First-principles data

crystal  space group  case  method  remark  result
Mo at the Cu/TaN coincidence phase boundary, (111) plane of Cu against the N-terminated (0001) plane of WC-type TaN  -  areal solute density 1/0.66 nm⁻², commensurate 4:3 surface cells, θ = 30°, ε(TaN) = -0.6%, -0.6%  DFT (PBEsol)  the same calculation in r2SCAN missed its lab check; an idealized interface, with no sites tried inside the TaN; the two sides sheared, so it depends on the coverage; the fracture surfaces are metastable  effect of solute on work of separation, per solute atom, Rice-Wang (positive = cohesion-enhancing, negative = embrittling), Cu-side fracture surface carrying the solute 2.25 eV
antipolar Pbca-ZrO₂ with 6.25% of the host cations replaced by strontium and 3.12% of the oxygen sites left vacant to compensate  -  polar-phase (001) in-plane lattice, ε_∥ = -2%, this phase in its lowest-energy epitaxial orientation, single quasirandom Zr₃₀Sr₂O₆₂ supercell  r²SCAN+rVV10  -  V per cation 34.03 Å^3; mean biaxial stress (tension positive) -2.4 GPa
ZrSiO₄  I4₁/amd  Y-for-Zr substitution neighboring a N-for-O substitution, energetically preferred configuration in each charge state  DD-r²SCAN  the pair may not be bound; the supercell may bias an open shell's anisotropy; not checked against measurements  min eig(P_ij), elastic dipole tensor, q = -1, E_F − E_VBM = 0 (positive for expansion) 13.7 eV; intermediate principal double-force moment of the defect (elastic dipole, positive = expansive), charge -1, Fermi level at the top of the valence band 16.5 eV; largest principal elastic dipole component, q = -1, Fermi level referenced to and set at the VBM (positive sign for lattice dilation) 19.5 eV
H solute atom at the [11̄0]-axis Σ11 symmetric tilt CSL boundary on the (332) plane of fcc Cu  -  1 solute atom per 1.20 nm²  DFT (PBEsol)  only its sign in r2SCAN was checked against measurements  solute-induced change in the work of separation per solute atom in the Rice-Wang model, solute staying where cleavage leaves it (negative = embrittling) -0.54 eV
Ta at the fcc Ir Σ5 (310)[001] symmetric tilt GB  -  segregation site: most compressed Ir, boundary area per solute atom = 0.94 nm²  r2SCAN meta-GGA  this method missed its lab check  segregation energy ΔE_seg from a bulk Ir substitutional site (negative if bound) -0.35 eV
hydroxylated α-Al2O3(0001), with 15.3 bridging OH per nm²  -  reaction O-WF5* + H2O → O-WF4(OH)* + HF (co-reactant's ligand exchange; following O-H* + WF6 → O-WF5* + HF; the grafted W is bonded to one O of the surface), 1.37 nm² cell  r²SCAN+rVV10  -  zero-point correction to the barrier height measured from the adsorbed reactants -0.05 eV; change in zero-point energy from the separated reactants to the transition state 0.04 eV; ΔZPE_ads (pre-reaction state) 0.09 eV
a parallel bilayer of WSi2N4 sliding from AbBcBbA BcCaCcB to AbBcBbA CaAbAaC stacking  -  under a vertical pressure of 4 GPa, sites lettered from the bottom, anions in capitals  DFT-LDA  not checked against measurements  lattice constant set equal to that of the freestanding monolayer 2.885 Å; change in the vacuum-to-vacuum electric potential difference, top minus bottom -575.0 mV; out-of-plane 2D switchable polarisation (magnitude of ΔP_z/2) 2.546 pC/m; E_barrier for interlayer sliding 25.88 meV per unit cell; activation energy per unit area for layer sliding 3.591 meV/Å^2; maximum interlayer shear stress 1077 MPa
wurtzite AlN  -  W-for-Al substitution, charge state +2, 1 unpaired electron, free-carrier scattering neglected, defect concentration 1 × 10²⁰ cm⁻³  HSE06 (partly with r²SCAN force constants) + T-matrix and Boltzmann transport  the same calculation in r2SCAN missed its lab check on dopants that give free carriers; the defect's scattering is probably a little low; leaves out scattering by the defect's spin or reorientation; from a small supercell, whose images affect the defect strongly; the force constants are rough  in-plane (⊥ c) lattice thermal conductivity at room temperature 88.8 W/mK; lattice thermal conductivity along the c axis at room temperature 94.6 W/mK
rutile SnO₂  -  Nb-for-Sn substitution neighboring an Al-for-Sn substitution, charge +1, spin 1/2, about Cs symmetry, nucleus: Sn with 6 O at 2.01 to 2.22 Å, 2.22 Å from the atom with the most spin  PBEsol on HSE06 geometries  -  spin-up minus spin-down electron count in the atom's Voronoi cell -0.005 electrons
baddeleyite (ZrO₂)  -  N-for-O substitution neighboring a Mg-for-Zr substitution, charge +2, spin 1/2, on the O site with 3 Zr at a mean 2.09 Å, about C1 symmetry, nucleus: Zr with 7 O at 2.05 to 2.29 Å, 3.09 Å from the atom with the most spin  PBEsol on HSE06 geometries  the isotropic part lacks core polarization  ⁹¹Zr anisotropic hyperfine coupling constant b (A∥ = a + 2b) -3.54 MHz
single Mo adatom on the Ta(110) surface alloy with 25 at.% Mn in the outermost layer  -  -  transition-state theory on PBEsol  not checked against measurements; the clean slab's structure differs between functionals; the added element's arrangement is assumed  rate constant k_hop(25 °C) per path, easiest direction 9.8e-19 s⁻¹; rate constant k_hop(100 °C) per path, easiest direction 1.4e-12 s⁻¹; rate constant k_hop(250 °C) per path, easiest direction 1.4e-05 s⁻¹; rate constant k_hop(400 °C) per path, easiest direction 0.11 s⁻¹
[MoO₂(C₂HO₄)(C₂H₂O₄)(C₂O₄)]⁻ anion in water  -  distorted octahedral, singlet, ligand bound by 4 carboxyl O, protonated at carboxyl O ×3; ligand, in any protonation state: oxalate  ωB97M-V/SMD//B3LYP-D4 with no outer waters  -  lowest Wiberg bond index (WBI) among the Mo–carboxyl O bonds 0.13; highest Mo–O(carboxyl) Wiberg bond order 0.53; min. Wiberg BO for Mo–O(oxo) 1.68; max WBI(Mo–O_oxo) 1.86
AlF3  -  recoiling F atom, α-AlF3 structure, bonded to 2 Al, 176-atom cell at 0 K, kicked along [0.7 0.3 -1 0.95], 28° from pointing at a bonded neighbour, on a line that passes 0.8 Å from the F atom 5.0 Å ahead, one trajectory after a recoil of 42.8 eV  r²SCAN molecular dynamics  -  ΔE_pot at 30.38 fs (relative to the pristine crystal) 22.63 eV; ΔE_pot at 45.27 fs (relative to the pristine crystal) 24.60 eV; ΔE_pot at 67.17 fs (relative to the pristine crystal) 27.78 eV; ΔE_pot at 103.35 fs (relative to the pristine crystal) 23.37 eV; ΔE_pot at 150.91 fs (relative to the pristine crystal) 21.71 eV; ΔE_pot at 227.29 fs (relative to the pristine crystal) 18.00 eV
hexagonal La₂O₃  P3̄m1  Sn-for-La substitution, M_tot = 0 μ_B at q = +1, M_tot = 1 μ_B at q = 0, metastable state at q = 0  r2SCAN meta-GGA  one charge is never the lowest (negative U); the host also self-traps holes; such energies were too low in their lab check  vertical emission energy for radiative hole capture at charge state 0 0.80 eV
hydroxylated β-Ga2O3(010), with 5.8 terminal OH and 5.8 bridging OH per nm²  -  N atom (in C4H13N2OSn; bonded to 2 C and Sn, and to Ga of the surface) of the adsorbed product of the step O-Sn(NMe2)3* + H2O → O-Sn(NMe2)2(OH)* + HNMe2 (earlier: Sn(NMe2)4 binds at O-H and loses NMe2 as HNMe2), coverage 0.73 per nm²  r²SCAN+rVV10  the product may have lower forms  smallest bond length d(N–C) 1.47 Å; d_max(N–C) 1.48 Å; r(N-Sn) 2.23 Å; adsorbate–substrate bond distance d(N–Ga) 2.04 Å; height above the topmost non-hydrogen atom of the adsorbate-free surface 0.1 Å
BaTiO₃ (perovskite, 8 f.u. cell, 1 Mg in place of Ti, 2 La in place of Ba)  -  lowest-energy configuration found, relaxed to zero stress, space group Cm  r²SCAN+rVV10  not checked against measurements  average Mg–ligand bond length 2.082 Å; minimum Mg bond distance d_min 2.070 Å; effective CN of Mg atoms 6; largest deviation of Mg from its ideal lattice site 0.06 Å; largest deviation of O from its ideal lattice site 0.15 Å